Simulation summary

crystal & symmetry & case & theory & remark & specific surface energy [J/m2] \\
\hline
Mn4Fe3Al & Immm & (001) surface & r²SCAN & - & 2.25 \\
MnAs2O6 & P-31m & (0001) surface & r²SCAN & - & 0.93 \\
Zr3Cd2O & P4132 & (111) surface & r2SCAN+rVV10 & - & 1.77 \\
C3 Nb2 Zr2 & No. 12 & (31$\bar{1}$)-oriented surface & r2SCAN+rVV10 & - & 2.30 \\
S1 Te3 Zn4 & No. 215 & (211)-oriented surface & r²SCAN & - & 0.47 \\
Pd5 Sr1 & No. 191 & (30$\bar{3}$1)-oriented surface & r2SCAN+rVV10 & - & 1.63 \\
Al2 Ge1 Te1 & No. 115 & (112)-oriented surface & r²SCAN & - & 0.68 \\
B1 O6 Sc3 & No. 36 & (221)-oriented surface & r2SCAN+rVV10 & - & 1.45 \\
AgCuInGaTe4 & I-4 & (110) surface & r²SCAN & - & 0.32 \\
Sc2IrGa & Fm-3m & (311) surface & r²SCAN & - & 1.50 \\
Ag2 Mg1 S4 Si1 & No. 7 & (110)-oriented surface & r2SCAN+rVV10 & perhaps lowered by a distortion & 0.49 \\
Hf1 Pb1 S3 & No. 62 & (103)-oriented surface & r2SCAN+rVV10 & perhaps lowered by a distortion & 0.40 \\
Be2 Ta3 & No. 127 & (201)-oriented surface & r²SCAN & - & 2.95 \\
Nb2CAs MAX phase & P63/mmc & (20-21) surface & r²SCAN & - & 1.92 \\
Au1 Hf1 & No. 123 & (102)-oriented surface & r²SCAN & - & 1.72 \\
Ge1 Pt1 Zn1 & No. 216 & (110)-oriented surface & r²SCAN & - & 1.05 \\
Sc3Pd4Ge4 & Immm & (110) surface & r2SCAN+rVV10 & - & 1.65 \\
Mg1 Sb4 Se7 & No. 12 & (101)-oriented surface & r2SCAN+rVV10 & - & 0.36 \\
B6 Nb1 Ta4 & No. 65 & (081)-oriented surface & r²SCAN & - & 3.21 \\
Sc5SnTe5 & C2/m & (101) surface & r2SCAN+rVV10 & - & 0.62 \\
ZnHPO$_4$·H$_2$O & No. 1 & (001)-oriented surface & r2SCAN+rVV10 & - & 0.41 \\
Mg3ZnS4 & Pmn21 & (230) surface & r²SCAN & - & 0.59 \\
Ag2 As1 Cu1 Se4 & No. 82 & (101)-oriented surface & r²SCAN & - & 0.26 \\
Mg3Al2Se6 & R3 & (11-20) surface & r2SCAN+rVV10 & - & 0.54 \\